First-principles data

formula; symmetry; case; functional; remark; isotropic ¹⁷O HFCC [MHz]; ¹⁷O dipolar hyperfine coupling T (A∥ = a_iso + 2T) [MHz]; net spin within the atom's Voronoi cell [electrons]; spin-up minus spin-down s occupation in the atom's PAW sphere [electrons]; net p-electron spin within the atom's projector augmented-wave sphere [electrons]
alpha-Al2O3; -; interstitial Rh atom, charge 0, spin 1/2, about C1 symmetry, nucleus: O with 4 Al at 1.89 to 2.01 Å and 1 Rh at 2.41 Å, 2.41 Å from the atom with the most spin; hybrid DFT (HSE06); -; -43.3; -7.49; 0.048; 0.005; 0.033
HfO2; Pca21; Mg on Hf's site next to Mg on Hf's site, charge -1, spin 1/2, about C1 symmetry, nucleus: O with 1 O at 1.33 Å, 1 Mg at 2.06 Å and 1 Hf at 2.30 Å, with the most spin; hybrid DFT (HSE06); "this charge is never the stable one; the electron may be partly the host's own"; -44.5; -87.6; 0.499; 0.009; 0.416